Simulation summary

We ran r²SCAN molecular dynamics on the Si primary knock-on atom (PKA) in Si<sub>2</sub>N<sub>2</sub>O (disilicon dinitride oxide) (sinoite-type, a > b > c, 3 N + 1 O coordinated site, 200 atoms, T = 0 K, PKA direction [-0.32 1 -0.84], 36° off the closest bond, passing 1.0 Å from the O atom 3.6 Å ahead) and found that its maximum displacement of the primary knock-on atom after a recoil of 32.6 eV is 3.10 angstrom, its maximum displacement of the primary knock-on atom after a recoil of 35.7 eV is 3.18 angstrom, its maximum displacement of the primary knock-on atom after a recoil of 42.8 eV is 3.42 angstrom, its maximum displacement of the primary knock-on atom after a recoil of 51.4 eV is 3.62 angstrom, its maximum displacement of the primary knock-on atom after a recoil of 56.3 eV is 4.38 angstrom and its maximum displacement of the primary knock-on atom after a recoil of 61.6 eV is 5.11 angstrom.
When anatase TiO2 (I41/amd) with W on 3.12% of the Ti sites (9.1×10²⁰ cm⁻³) (periodic array of neutral dopants, at the undoped r2SCAN lattice, no spin-orbit coupling) is calculated with TASK on r²SCAN geometries (remark: not checked against measurements), the Fermi energy measured from the bottom of the conduction band for rigid filling of the undoped host bands with as many electrons is 0.431 eV and the density of states at the Fermi energy for a rigid-band model of the pristine host with equal electron density is 8.7e+21 per eV per cm³.
We ran finite-field PBEsol on those unreacted S-H bonds that were held in place (5 per cell) around the step S-H* + MoO2Cl2 → S-MoO2Cl* + HCl on zincblende ZnS(110) surface with one H<sub>2</sub>S adsorbed per surface Zn atom and 1/3 of the molecules dissociated to SH + H (lateral cell size 1.2 nm²) (remark: not checked against measurements; each bond is taken as a local mode) and found that its pre-reaction IR intensity summed over their stretching modes, with the field perpendicular to the surface is 45 km/mol.
When P diffusion along the Σ11 (113)[1-10] symmetric tilt grain boundary in fcc Ir is calculated with RPBE (remark: the same calculation in r2SCAN missed its lab check), the relative energy of substitutional P, referenced to the most stable P state there is 0.00 eV, the ΔE(P_Ir–V_Ir) vs. the lowest-energy P configuration there is 0.46 eV and the energy of the P interstitial/interstitialcy relative to the lowest-energy P configuration there is 0.49 eV.